Computed values

Formula & Symmetry & Functional & Result \\
\hline
Gd$_2$RuB$_6$ & Pbam & r2SCAN & elastic constant C$_{11}$ 408 GPa; elastic constant C$_{12}$ 55.6 GPa; elastic constant C$_{13}$ 118 GPa; elastic constant C$_{22}$ 463 GPa; elastic constant C$_{23}$ 91.4 GPa; elastic constant C$_{33}$ 388 GPa \\
ZnCr$_2$SnO$_6$ & R3 & r²SCAN+U & elastic constant C$_{11}$ 358 GPa; elastic constant C$_{12}$ 164 GPa; elastic constant C$_{13}$ 137 GPa; elastic constant C$_{33}$ 285 GPa; elastic constant C$_{44}$ 99.0 GPa; elastic constant C$_{14}$ 1.6 GPa \\
spinel MgSc$_2$Se$_4$ & - & r2SCAN & elastic constant C$_{11}$ 82.4 GPa; elastic constant C$_{12}$ 53.0 GPa; elastic constant C$_{44}$ 32.2 GPa \\
VMo$_5$Ge$_2$ & P$\bar{4}$m2 & r2SCAN & elastic constant C$_{11}$ 456 GPa; elastic constant C$_{12}$ 138 GPa; elastic constant C$_{13}$ 142 GPa; elastic constant C$_{33}$ 450 GPa; elastic constant C$_{44}$ 116 GPa; elastic constant C$_{66}$ 111 GPa \\
AuSb2Xe2F12 & P-1 & r²SCAN+rVV10 & elastic constant C$_{45}$ -1.3 GPa; elastic constant C$_{46}$ 0.2 GPa; elastic constant C$_{56}$ 2.8 GPa \\
HoFeC2 & Amm2 & r2SCAN & elastic constant C$_{44}$ 126 GPa; elastic constant C$_{55}$ 78.3 GPa; elastic constant C$_{66}$ 88.3 GPa \\
Sr$_2$YAlCr$_2$O$_7$ & Ima2 & r²SCAN+U & elastic constant C$_{44}$ 95.9 GPa; elastic constant C$_{55}$ 53.9 GPa; elastic constant C$_{66}$ 55.5 GPa \\
Na$_2$CdBr$_4$ & Cmmm & r²SCAN+rVV10 & elastic constant C$_{44}$ 9.9 GPa; elastic constant C$_{55}$ 14.4 GPa; elastic constant C$_{66}$ 8.8 GPa \\
Y2RhSn2 & C2/m & r2SCAN & elastic constant C$_{44}$ 43.6 GPa; elastic constant C$_{55}$ 48.0 GPa; elastic constant C$_{66}$ 41.1 GPa; elastic constant C$_{15}$ -0.9 GPa; elastic constant C$_{25}$ 9.8 GPa; elastic constant C$_{35}$ 4.7 GPa \\
Sc$_4$CPSe$_2$ & P2/m & r2SCAN & elastic constant C$_{11}$ 208 GPa; elastic constant C$_{12}$ 53.2 GPa; elastic constant C$_{13}$ 58.4 GPa; elastic constant C$_{22}$ 207 GPa; elastic constant C$_{23}$ 59.6 GPa; elastic constant C$_{33}$ 196 GPa \\
Pd$_2$Al$_{13}$ & P$\bar{1}$ & r2SCAN & elastic constant C$_{24}$ 2.1 GPa; elastic constant C$_{25}$ -3.1 GPa; elastic constant C$_{26}$ 5.1 GPa; elastic constant C$_{34}$ 1.2 GPa; elastic constant C$_{35}$ 15.2 GPa; elastic constant C$_{36}$ 2.3 GPa \\
Sr$_2$MgPd$_4$Ga$_3$ & P$\bar{4}$m2 & r2SCAN & elastic constant C$_{11}$ 110 GPa; elastic constant C$_{12}$ 51.5 GPa; elastic constant C$_{13}$ 74.7 GPa; elastic constant C$_{33}$ 98.7 GPa; elastic constant C$_{44}$ 29.3 GPa; elastic constant C$_{66}$ 13.1 GPa \\
C$_{12}$H$_{26}$Cl$_2$N$_2$O$_2$ & P$\bar{1}$ & r²SCAN+rVV10 & elastic constant C$_{45}$ -1.1 GPa; elastic constant C$_{46}$ 0.8 GPa; elastic constant C$_{56}$ 1.8 GPa \\
Sr$_6$ON$_2$F$_3$ & C2/m & r2SCAN & elastic constant C$_{46}$ -12.3 GPa \\
FeGe2F6 & C2/c & r²SCAN+U+rVV10 & elastic constant C$_{44}$ 21.4 GPa; elastic constant C$_{55}$ 8.4 GPa; elastic constant C$_{66}$ 25.2 GPa; elastic constant C$_{15}$ -11.4 GPa; elastic constant C$_{25}$ -6.5 GPa; elastic constant C$_{35}$ -12.7 GPa \\
CaYNi & Cmcm & r2SCAN & elastic constant C$_{11}$ 73.1 GPa; elastic constant C$_{12}$ 22.4 GPa; elastic constant C$_{13}$ 32.7 GPa; elastic constant C$_{22}$ 42.4 GPa; elastic constant C$_{23}$ 30.5 GPa; elastic constant C$_{33}$ 66.4 GPa \\
Bi$_4$Ta$_2$O$_{11}$ & P$\bar{1}$ & r2SCAN & elastic constant C$_{24}$ -1.3 GPa; elastic constant C$_{25}$ -6.7 GPa; elastic constant C$_{26}$ 0.7 GPa; elastic constant C$_{34}$ 1.6 GPa; elastic constant C$_{35}$ -24.2 GPa; elastic constant C$_{36}$ -3.2 GPa \\
Mg3AlB8 & P6/mmm & r2SCAN & elastic constant C$_{11}$ 501 GPa; elastic constant C$_{12}$ 62.2 GPa; elastic constant C$_{13}$ 13.9 GPa; elastic constant C$_{33}$ 337 GPa; elastic constant C$_{44}$ 65.2 GPa \\
La2Pt2Ga & Cmmm & r2SCAN & elastic constant C$_{11}$ 94.3 GPa; elastic constant C$_{12}$ 74.7 GPa; elastic constant C$_{13}$ 64.3 GPa; elastic constant C$_{22}$ 132 GPa; elastic constant C$_{23}$ 55.4 GPa; elastic constant C$_{33}$ 113 GPa \\
S$_2$Cl$_2$ & Fdd2 & r²SCAN+rVV10 & elastic constant C$_{11}$ 17.9 GPa; elastic constant C$_{12}$ 5.0 GPa; elastic constant C$_{13}$ 6.6 GPa; elastic constant C$_{22}$ 16.0 GPa; elastic constant C$_{23}$ 9.1 GPa; elastic constant C$_{33}$ 13.7 GPa \\
Ta2Nb5 & C2/m & r2SCAN & elastic constant C$_{11}$ 226 GPa; elastic constant C$_{12}$ 170 GPa; elastic constant C$_{13}$ 154 GPa; elastic constant C$_{22}$ 233 GPa; elastic constant C$_{23}$ 145 GPa; elastic constant C$_{33}$ 250 GPa \\
Ba$_5$GeSi$_2$ & I4/mcm & r2SCAN & elastic constant C$_{11}$ 49.7 GPa; elastic constant C$_{12}$ 16.2 GPa; elastic constant C$_{13}$ 17.2 GPa; elastic constant C$_{33}$ 35.8 GPa; elastic constant C$_{44}$ 15.4 GPa; elastic constant C$_{66}$ 19.5 GPa \\
Cs$_2$PtH$_6$ & Fm$\bar{3}$m & r2SCAN & elastic constant C$_{11}$ 21.0 GPa; elastic constant C$_{12}$ 10.5 GPa; elastic constant C$_{44}$ 5.6 GPa \\
Hf$_4$MoS & C2/m & r2SCAN & elastic constant C$_{46}$ -0.8 GPa \\
YSc2Mg2 & Cmcm & r2SCAN & elastic constant C$_{11}$ 61.8 GPa; elastic constant C$_{12}$ 45.2 GPa; elastic constant C$_{13}$ 40.7 GPa; elastic constant C$_{22}$ 89.3 GPa; elastic constant C$_{23}$ 9.0 GPa; elastic constant C$_{33}$ 91.8 GPa \\
Ta$_3$Se$_4$ & C2/m & r2SCAN & elastic constant C$_{44}$ 71.3 GPa; elastic constant C$_{55}$ 60.7 GPa; elastic constant C$_{66}$ 62.5 GPa; elastic constant C$_{15}$ -6.8 GPa; elastic constant C$_{25}$ 22.4 GPa; elastic constant C$_{35}$ 19.3 GPa \\
AgPtRhO$_4$ & Imma & r2SCAN & elastic constant C$_{11}$ 211 GPa; elastic constant C$_{12}$ 126 GPa; elastic constant C$_{13}$ 147 GPa; elastic constant C$_{22}$ 243 GPa; elastic constant C$_{23}$ 151 GPa; elastic constant C$_{33}$ 202 GPa \\
CsPd$_2$Cl$_5$ & Pnma & r²SCAN+rVV10 & elastic constant C$_{44}$ 9.2 GPa; elastic constant C$_{55}$ 8.1 GPa; elastic constant C$_{66}$ 6.6 GPa \\
Ba$_2$Pt$_4$AuGa$_3$ & P$\bar{4}$m2 & r2SCAN & elastic constant C$_{11}$ 129 GPa; elastic constant C$_{12}$ 68.5 GPa; elastic constant C$_{13}$ 91.1 GPa; elastic constant C$_{33}$ 140 GPa; elastic constant C$_{44}$ 22.7 GPa; elastic constant C$_{66}$ 4.1 GPa \\
Pd2AgSe & Cmcm & r2SCAN & elastic constant C$_{11}$ 134 GPa; elastic constant C$_{12}$ 121 GPa; elastic constant C$_{13}$ 103 GPa; elastic constant C$_{22}$ 133 GPa; elastic constant C$_{23}$ 111 GPa; elastic constant C$_{33}$ 157 GPa \\
Sc$_3$HfSb$_4$ & Cmmm & r²SCAN+rVV10 & elastic constant C$_{44}$ 31.6 GPa; elastic constant C$_{55}$ 82.3 GPa; elastic constant C$_{66}$ 31.6 GPa \\
Sr$_2$Au$_4$GaSi$_3$ & P$\bar{4}$m2 & r2SCAN & elastic constant C$_{11}$ 147 GPa; elastic constant C$_{12}$ 45.6 GPa; elastic constant C$_{13}$ 74.2 GPa; elastic constant C$_{33}$ 142 GPa; elastic constant C$_{44}$ 45.7 GPa; elastic constant C$_{66}$ 28.9 GPa \\